Cr$_2$NiNa$_3$S$_6$ (#12); DFT (r2SCAN); net magnetic moment μ 0.00 Bohr magnetons per atom
CrSbS$_2$ (#11); DFT (r2SCAN); net magnetic moment μ 0.00 Bohr magnetons per atom
Li2CaNpCl8 (P-1); r2SCAN+U; net magnetic moment μ 0.25 Bohr magnetons per atom
GaMn$_2$Zr$_3$ (#123); DFT (r2SCAN); net magnetic moment μ 0.00 Bohr magnetons per atom
Mn$_3$Hf$_2$Si (#194); DFT (r2SCAN); net magnetic moment μ 0.24 Bohr magnetons per atom
NaTl3Os2O9 (Cmcm); DFT (r2SCAN); net magnetic moment μ 0.00 Bohr magnetons per atom
CoFrPO$_4$ (#33); r2SCAN+U; net magnetic moment μ 0.00 Bohr magnetons per atom
Ni$_2$Co (#12); DFT (r2SCAN); net magnetic moment μ 1.10 Bohr magnetons per atom
LaSc2 (P-3m1); DFT (r2SCAN); net magnetic moment μ 0.23 Bohr magnetons per atom
USc$_2$Tl$_3$Se$_6$ (#12); r2SCAN+rVV10; net magnetic moment μ 0.00 Bohr magnetons per atom
GaFeMn (#194); DFT (r2SCAN); net magnetic moment μ 2.00 Bohr magnetons per atom
CoCu2 (Cmcm); DFT (r2SCAN); net magnetic moment μ 0.00 Bohr magnetons per atom
Cr$_8$Nb$_3$Hf (#156); DFT (r2SCAN); net magnetic moment μ 0.01 Bohr magnetons per atom
ZnAu$_{14}$Cr (#38); DFT (r2SCAN); net magnetic moment μ 0.27 Bohr magnetons per atom
FeNa$_4$O$_3$ (#9); r2SCAN+U; net magnetic moment μ 0.00 Bohr magnetons per atom
K$_2$Mn(SO$_4$)$_2$·2H$_2$O (#2); r2SCAN+U; net magnetic moment μ 0.00 Bohr magnetons per atom
PuLaTl$_2$S$_4$ (#10); r2SCAN+rVV10; net magnetic moment μ 0.00 Bohr magnetons per atom
Mg$_3$SrBa$_3$ (#65); DFT (r2SCAN); net magnetic moment μ 0.00 Bohr magnetons per atom
rhombohedral Co$_{17}$Th$_2$; DFT (r2SCAN); net magnetic moment μ 1.40 Bohr magnetons per atom [lab value: saturation moment per atom = 1.27 μB (Th2Zn17 type, 0 K)]
Ti4Ni2Pt3 (C2/m); DFT (r2SCAN); net magnetic moment μ 0.00 Bohr magnetons per atom
Np$_3$PtRb$_2$O$_{12}$ (#166); DFT (r2SCAN); net magnetic moment μ 0.06 Bohr magnetons per atom
AmYbO$_4$ (#166); DFT (r2SCAN); net magnetic moment μ 0.50 Bohr magnetons per atom
ZnNiSc$_4$ (#216); DFT (r2SCAN); net magnetic moment μ 0.17 Bohr magnetons per atom
KCu$_4$P$_3$O$_{12}$ (#2); r2SCAN+U; net magnetic moment μ 0.00 Bohr magnetons per atom